Calculated properties

Within LDA, the CaNbB4 (11-20) surface (P6/mmm, hexagonal) (6.2 Å slab) is found to have a DOS near EF (about ±0.2 eV) of 0.578 states/eV per atom.
KNa2P (Pmmn, orthorhombic) was studied in PET-OMat-S (machine-learned potential), where its lowest optical phonon frequency at Γ (imaginary shown as negative) equals 48.02 cm-1.
Within PET-OMat-S+D3(BJ) (machine-learned potential), Zn substituting for Cd in Cu2CdSiS2Se2 (C2) (1 in 4) is found to have a substitution energy E_sub of -0.12 eV.
the LiNbIrAl (110) surface (F-43m, cubic) (10.8 Å slab) was studied in MACE-MPA-0+D3(BJ) (machine-learned potential), where its surface energy equals 2.55 J m⁻².
Within PBEsol+DMFT, ErPd3S4 (Pm-3n, cubic) is found to have a largest paramagnetic-state d-shell local moment at long times of 0.058 Bohr magnetons and a highest instantaneous on-site magnetic moment of the d electrons of 0.827 Bohr magnetons.
Within HSE06, yttrium incorporated on the thorium sublattice in Th3As4 (I-43d, cubic) (1/12 substitution) (remark: doubtful: it includes the strain energy of another functional's geometry) is found to have a substitution energy E_sub of 0.76 eV.
Within r2SCAN, a neutral Zn-on-Cd antisite in Cd2SnZn2Te5 (Cm) (30-atom cell, from the pure elements) is found to have an energy of formation of 0.06 eV.
Within r²SCAN+SOC, the V4W (11-20) surface (R-3m, rhombohedral) (8.5 Å slab) is found to have an E_vac − EF of 4.86 eV.
A neutral tungsten vacancy in WMoSSe3 (R3m, rhombohedral) (24 atoms per supercell) was studied in v2-sregTM (remark: doubtful: the moment doesn't fit the electron count, so bands are partly filled on this k-mesh), where its total spin magnetic moment of the cell equals 1.14 Bohr magnetons and its highest spin magnetic moment among all atomic sites equals 0.092 Bohr magnetons.
Within WC, a slab model of the (001) surface of Nb2Co7 (≈12 Å thick, Co → Cu substitution at the outermost Co sites) is found to have a magnetic moment of 0.41 μB per atom.
Within PBEsol, the HfCrRuAl (110) surface (F-43m, cubic) (15.4 Å slab) is found to have an average distance from each atom to its closest neighbor of 2.647 Å, a separation of the film's two opposite outermost atomic planes of 13.28 Å and a shortest interatomic distance of 2.550 Å.
Within PBEsol, the KAlTi2O6 (110) surface (C2/c, monoclinic) (13.5 Å slab) is found to have a surface energy of 0.66 J m⁻².
Within LDA, Y2CuCo3Ge4 (P-4m2, tetragonal) is found to have a DOS near EF (about ±0.4 eV) of 0.774 states/eV per atom and a highest spin magnetic moment among all atomic sites of 0.000 Bohr magnetons.
Nb substituting for Zr in Sc3ZrSn2N2 (P3m1) (1 in 4) was studied in PBEsol, where its substitution energy E_sub equals 1.05 eV.
Within PET-OMAD-S (machine-learned potential), the MgYPd4Sn2 (11-20) surface (R-3m, rhombohedral) (6.9 Å slab) is found to have a surface energy of 1.01 J m⁻².
Within r2SCAN, a neutral strontium vacancy (site 2 of 5) in Sr14CaMg (P4/mmm, tetragonal) (32-atom supercell, elemental reference states) is found to have an energy of formation of 1.07 eV.